{"formula": "AlPt2Ca", "sg": "Pmmn", "xc": "r2SCAN", "Fermi-level density of states [per eV per atom]": 0.29}
{"formula": "SrNiP2O8", "sg": "C2/m", "xc": "r2SCAN+U", "mean Bader charge on strontium atoms [e]": 1.73, "mean Bader charge on nickel atoms [e]": 1.69, "mean Bader charge on phosphorus atoms [e]": 3.86, "mean Bader charge on oxygen atoms [e]": -1.39}
{"formula": "LaAg(SeO4)2", "sg": "P-3m1", "xc": "r2SCAN", "mh* (ab plane) [m0]": 7.6}
{"formula": "TmPm2Tl3Se6", "sg": "C2/m", "xc": "r2SCAN+rVV10", "remark": "4f levels left out", "E_above_hull [meV per atom]": 3, "volumetric mass density [g/cc]": 7.33, "spin-orbit-corrected formation energy per atom [eV/atom]": -1.557}
{"formula": "LaPO4", "sg": "Cmcm", "xc": "r2SCAN", "a-axis hole mass mh,a [m0]": 1.9, "hole eff. mass (b direction) [m0]": 4.4, "hole mass parallel to the c-axis [m0]": 8.7}
{"formula": "Ca2MnAs2", "sg": "Cmc21", "xc": "r2SCAN", "C44 [GPa]": 29.2, "C55 [GPa]": 39.2, "C66 [GPa]": 37.5}
{"formula": "NpBa4N5", "sg": "I4", "xc": "r2SCAN", "mh* (ab plane) [m0]": 0.82, "hole mass parallel to the c-axis [m0]": 1.8}
{"formula": "CoRh2Zn", "sg": "Fm-3m", "xc": "r2SCAN", "perceptual lightness L*": 84, "CIELAB red-green coordinate a*": 1, "b* (CIELAB color)": 2, "chroma in the CIE L*a*b* colour space": 3}